Computed values

[r2SCAN+rVV10] isolated slab of 5 cation layers cleaved from bulk Fm-3m fluorite CeO₂ parallel to (111), with 7 H2O taken up on each face per 51 Å² cell (remark: not checked against measurements): interlayer separation Δz between cation planes 1 and 2 (plane 1 at the surface, two-face average) = 3.138 angstrom, interlayer separation Δz between cation planes 2 and 3 (plane 1 at the surface, two-face average) = 3.135 angstrom
[r2SCAN+rVV10] a free-standing (101) film of 8 cation layers cut from polar orthorhombic (Pca21) HfO2, polar axis c, with 3 NH3 taken up on each face per 36 Å² cell (remark: not checked against measurements; it may have no barrier to the lower form; only metastable): interlayer spacing between cation layers 1 and 2 (numbered from the positively polarized surface) = 1.519 angstrom, interlayer spacing between cation layers 2 and 3 (numbered from the positively polarized surface) = 1.922 angstrom, interlayer spacing between cation layers 3 and 4 (numbered from the positively polarized surface) = 1.804 angstrom, interlayer spacing between cation layers 4 and 5 (numbered from the positively polarized surface) = 1.842 angstrom, interlayer spacing between cation layers 5 and 6 (numbered from the positively polarized surface) = 1.843 angstrom, interlayer spacing between cation layers 6 and 7 (numbered from the positively polarized surface) = 1.905 angstrom
[r2SCAN+rVV10] a free-standing (110) film of 4 cation layers cut from tetragonal (P42/nmc) Hf0.5Zr0.5O2, indexed on a 3.6 × 3.6 × 5.2 Å cell, Hf and Zr in alternate planes, in-plane lattice relaxed, with areas as cut, bare, held to its symmetry (remark: not checked against measurements; keeps its phase only while its symmetry is held): interlayer separation Δz between cation planes 1 and 2 (plane 1 at the surface, two-face average) = 2.632 angstrom, interlayer separation Δz between cation planes 2 and 3 (plane 1 at the surface, two-face average) = 2.579 angstrom
[r2SCAN+rVV10] substrate-free brookite-type TiO₂ film ((001) orientation, 6 cation layers), indexed on a 9.2 × 5.4 × 5.1 Å cell, with 7 H2O taken up on each face per 50 Å² cell (remark: not checked against measurements): interlayer separation Δz between cation planes 1 and 2 (plane 1 at the surface, two-face average) = 2.554 angstrom, interlayer separation Δz between cation planes 2 and 3 (plane 1 at the surface, two-face average) = 2.565 angstrom, interlayer separation Δz between cation planes 3 and 4 (plane 1 at the surface, two-face average) = 2.557 angstrom
[r2SCAN+rVV10] unsupported 6-cation-layer slab model of the (0001) surface of α-Ga₂O₃ (corundum, R-3c), indexed on a 5.0 × 5.0 × 13.4 Å cell, with 1 HF taken up on each face per 22 Å² cell (remark: not checked against measurements): interlayer separation Δz between cation planes 1 and 2 (plane 1 at the surface, two-face average) = 2.062 angstrom, interlayer separation Δz between cation planes 2 and 3 (plane 1 at the surface, two-face average) = 2.288 angstrom, interlayer separation Δz between cation planes 3 and 4 (plane 1 at the surface, two-face average) = 2.236 angstrom
[r2SCAN+rVV10] a free-standing (101) film of 6 cation layers cut from rutile (P42/mnm) SnO2, at +2% biaxial strain, bare (remark: not checked against measurements): interlayer separation Δz between cation planes 1 and 2 (plane 1 at the surface, two-face average) = 2.563 angstrom, interlayer separation Δz between cation planes 2 and 3 (plane 1 at the surface, two-face average) = 2.625 angstrom, interlayer separation Δz between cation planes 3 and 4 (plane 1 at the surface, two-face average) = 2.606 angstrom
[r2SCAN+rVV10] free-standing ZrO₂ slab (parent phase: non-polar orthorhombic Pbcn, orientation: (111), cation layers: 5), indexed on a 5.0 × 5.6 × 5.2 Å cell, with 4 H2O taken up on each face per 48 Å² cell (remark: not checked against measurements; the Pbcn crystal isn't quite a minimum): interlayer separation Δz between cation planes 1 and 2 (plane 1 at the surface, two-face average) = 3.057 angstrom, interlayer separation Δz between cation planes 2 and 3 (plane 1 at the surface, two-face average) = 3.056 angstrom
[r2SCAN+rVV10] unsupported 4-cation-layer slab model of the (0001) surface of α-Al₂O₃ (corundum, R-3c), indexed on a 4.8 × 4.8 × 13.0 Å cell, bare (remark: not checked against measurements): interlayer separation Δz between cation planes 1 and 2 (plane 1 at the surface, two-face average) = 1.728 angstrom, interlayer separation Δz between cation planes 2 and 3 (plane 1 at the surface, two-face average) = 2.298 angstrom